{"compound": "ZnAu", "space_group": "Pm-3m, cubic", "system": "on the lattice of CuZn", "method": "r2SCAN", "remark": "without LO-TO splitting", "top zone-centre optical mode [cm⁻¹]": 244}